Calculated properties

YbAg2 (I4/mmm) was studied in DFT (r2SCAN), where its calculated band gap in the presence of spin-orbit coupling equals 0.00 eV.

Within DFT (r2SCAN), ScHfIr2 (I4/mmm, tetragonal) is found to have a calculated band gap in the presence of spin-orbit coupling of 0.00 eV.

Within DFT (r2SCAN), LaMg2CuAu4 (R-3m, rhombohedral) is found to have a calculated band gap in the presence of spin-orbit coupling of 0.00 eV.

Within DFT (r2SCAN), ScHf (Pmmn) is found to have a calculated band gap in the presence of spin-orbit coupling of 0.00 eV.

ScMgIrPd (P4mm, tetragonal) was studied in DFT (r2SCAN), where its calculated band gap in the presence of spin-orbit coupling equals 0.00 eV.

Within hybrid DFT (HSE06), Co3CuSb12 (R-3, rhombohedral) is found to have a calculated band gap in the presence of spin-orbit coupling of 0.00 eV.

NiRu2Ir2 (C2/c, monoclinic) was studied in DFT (r2SCAN), where its calculated band gap in the presence of spin-orbit coupling equals 0.00 eV.

La3YSb4 (Cmmm) was studied in hybrid DFT (HSE06), where its calculated band gap in the presence of spin-orbit coupling equals 0.00 eV.

Within r²SCAN+U+rVV10, Tl3Co2Br8 (P-1, triclinic) is found to have a calculated band gap in the presence of spin-orbit coupling of 0.00 eV.

Within hybrid DFT (HSE06), RbKPb2Bi2 (Imm2, orthorhombic) is found to have a calculated band gap in the presence of spin-orbit coupling of 0.00 eV.

RbHg2ZnF8 (P-1, triclinic) was studied in DFT (r2SCAN), where its calculated band gap in the presence of spin-orbit coupling equals 0.00 eV.

LaBiS (I4/mmm, tetragonal) was studied in hybrid DFT (HSE06), where its calculated band gap in the presence of spin-orbit coupling equals 0.00 eV.

Hf5In (P-62m) was studied in DFT (r2SCAN), where its calculated band gap in the presence of spin-orbit coupling equals 0.00 eV.

Within DFT (r2SCAN), Ag6Sn5 (C2/c, monoclinic) is found to have a calculated band gap in the presence of spin-orbit coupling of 0.00 eV.

Within DFT (r2SCAN), Ba2IrAu (P21/m, monoclinic) is found to have a calculated band gap in the presence of spin-orbit coupling of 0.00 eV.

Ca5Pd4Au (P4/mmm, tetragonal) was studied in DFT (r2SCAN), where its calculated band gap in the presence of spin-orbit coupling equals 0.00 eV.

Within r²SCAN+rVV10, Ni3Te4 (R-3m, rhombohedral) is found to have a calculated band gap in the presence of spin-orbit coupling of 0.00 eV.

Sr2Au6GaSi (R-3m, rhombohedral) was studied in DFT (r2SCAN), where its calculated band gap in the presence of spin-orbit coupling equals 0.00 eV.

Cu3TiTe3Se (R3m, rhombohedral) was studied in r²SCAN+rVV10, where its calculated band gap in the presence of spin-orbit coupling equals 0.00 eV.

Within DFT (r2SCAN), PuWN3 (Ama2, orthorhombic) is found to have a calculated band gap in the presence of spin-orbit coupling of 0.00 eV.

Within DFT (r2SCAN), LaRh6Si3Sb (P-6m2) is found to have a calculated band gap in the presence of spin-orbit coupling of 0.00 eV.

Ni2AuZn (P4/mmm, tetragonal) was studied in DFT (r2SCAN), where its calculated band gap in the presence of spin-orbit coupling equals 0.00 eV.

Within DFT (r2SCAN), HfPd2Ga2 (Pmmn, orthorhombic) is found to have a calculated band gap in the presence of spin-orbit coupling of 0.00 eV.

Within DFT (r2SCAN), LaCo6Sn6 (P6/mmm) is found to have a calculated band gap in the presence of spin-orbit coupling of 0.00 eV.

Within DFT (r2SCAN), Y2ReC2 (Pnma, orthorhombic) is found to have a calculated band gap in the presence of spin-orbit coupling of 0.00 eV.

Within DFT (r2SCAN), La2NiSn3 (Cm, monoclinic) is found to have a calculated band gap in the presence of spin-orbit coupling of 0.00 eV.

Within DFT (r2SCAN), Pd2Ag3Au (P-3m1, trigonal) is found to have a calculated band gap in the presence of spin-orbit coupling of 0.00 eV.

La2Ir2In (Immm, orthorhombic) was studied in DFT (r2SCAN), where its calculated band gap in the presence of spin-orbit coupling equals 0.00 eV.

VCu3Au12 (P4/mmm, tetragonal) was studied in DFT (r2SCAN), where its calculated band gap in the presence of spin-orbit coupling equals 0.00 eV.

Within r²SCAN+rVV10, Ba2AgAuSb2 (P-6m2, hexagonal) is found to have a calculated band gap in the presence of spin-orbit coupling of 0.00 eV.

Within hybrid DFT (HSE06), Sr2SnGeTe5 (Cmc21) is found to have a calculated band gap in the presence of spin-orbit coupling of 0.00 eV.

Within DFT (r2SCAN), Ti5MoPt2 (I4/mmm) is found to have a calculated band gap in the presence of spin-orbit coupling of 0.00 eV.